1. single gas-phase pair of neutral Be and Cu atoms, lowest-energy state found, with respect to the isolated atoms: scalar-relativistic LDA (remark: not checked against measurements) interaction energy at a separation of 0.8 Å 46.42 eV, interaction energy at a separation of 0.9 Å 27.75 eV, interaction energy at a separation of 1 Å 16.87 eV, interaction energy at a separation of 1.1 Å 10.23 eV, interaction energy at a separation of 1.2 Å 5.935 eV, interaction energy at a separation of 1.3 Å 3.047 eV
2. an isolated pair of neutral Ti and Bi atoms, lowest electronic state found, relative to the separate atoms: scalar-relativistic LDA (remark: not checked against measurements) interaction energy at a separation of 0.7 Å 775.8 eV, interaction energy at a separation of 0.8 Å 469.5 eV, interaction energy at a separation of 0.9 Å 298.0 eV, interaction energy at a separation of 1 Å 195.3 eV
3. single gas-phase pair of neutral Ti and Mn atoms, lowest-energy state found, with respect to the isolated atoms: scalar-relativistic CCSD(T) (remark: not checked against measurements) interaction energy at a separation of 0.6 Å 530.0 eV, interaction energy at a separation of 0.7 Å 280.7 eV, interaction energy at a separation of 0.8 Å 155.0 eV, interaction energy at a separation of 0.9 Å 88.63 eV, interaction energy at a separation of 1 Å 51.16 eV, interaction energy at a separation of 1.1 Å 28.67 eV
4. single gas-phase pair of neutral Na and S atoms, lowest-energy state found, with respect to the isolated atoms: scalar-relativistic PBE0 (remark: not checked against measurements) interaction energy at a separation of 0.125 Å 9073.1 eV, interaction energy at a separation of 0.15 Å 6688.3 eV, interaction energy at a separation of 0.2 Å 3938.1 eV, interaction energy at a separation of 0.25 Å 2476.6 eV, interaction energy at a separation of 0.3 Å 1647.2 eV, interaction energy at a separation of 0.35 Å 1154.7 eV